Calculated properties

At the DFT-r2SCAN level, Si4CSn3 [Pm] (+2.4% uniaxial strain along [100], other dimensions held) shows a nearest-neighbor distance averaged over all atoms of 2.256 Å, a shortest Si nearest-neighbour distance of 1.917 Å and a longest Si–X distance (X = first-shell neighbor) of 2.739 Å.
At the PBE+D3(BJ) level, Ge₂CO₂ [I4̄m2] (-3% biaxial strain in (001), no Poisson relaxation) shows a calculated Eg^dir of 1.626 eV.
According to MACE-MPA-0+D3(BJ) (machine-learned potential), NaLiO [P4/nmm] (-0.8% equibiaxial strain in (001)) has an atomic volume of 9.7 A^3/atom.
According to GFN1-xTB (tight binding), a sheet of WMoS4 (+1.5% uniaxial strain in its plane, at right angles to a shortest lattice vector) has a reciprocal of the direction-averaged inverse hole effective mass of 1.104 m_0, a strain energy of 1.934 meV/atom and a 2D uniaxial stress σ (positive in tension) of 1.339 N/m.
According to DFT (LDA), AlInCdO₄ [R3m] has a formation energy per atom of -2.11 eV atom⁻¹.
At the DFT-PBEsol level, Cd₂SSe [P4/mmm] (P = 6 GPa) shows a calculated bandgap energy of 0.00 eV.
At the DFT-PBE level, nitratine (nitrate of soda) [R3̄c] (P = 6 GPa) shows a calculated Eg^dir of 3.350 eV.
According to DFT-HSE06, HfZrPb₂O₆ [P4mm] has a calculated bandgap energy of 3.23 eV.
At the MACE-MPA-0 (machine-learned potential) level, IrHfCaSrO₆ [I4̄] (under uniaxial strain of +0.75% in the [100] direction) shows an atomic volume of 12.9 A^3/atom.
At the MS2 level, CsCl-type caesium bromide shows an atomic volume of 40.5 A^3/atom.
At the DFT-PBEsol level, an atomically thin sheet of Mo₂S₃Te (in-plane strain: -1.5%, biaxial) shows an ionization potential of 5.20 eV.
According to DFT (LDA), Zr₂CN [P4/mmm] (under uniaxial strain of -1.5% in the [001] direction) has a softest optical mode frequency at q = 0 (negative if unstable) of 224.4 cm^-1.
According to PBE+D3(BJ), GaAl₃Sr [F222] has a calculated bandgap energy of 0.00 eV.
At the PET-OMat-S (machine-learned potential) level, SnCu₂PAs [P4mm] shows a stiffness matrix element C11 of 78.63 GPa, a stiffness matrix element C12 of 35.63 GPa, a stiffness matrix element C13 of 43.77 GPa, a stiffness matrix element C33 of 77.34 GPa and a stiffness matrix element C44 of -8.97 GPa.
According to DFT-PBE, Ti₂NbHfSi₄ [Pmm2] has an atomic volume of 15.7 A^3/atom.
At the DFT-PBEsol level, AlInO₃ [R32] shows a calculated Eg^dir of 2.548 eV.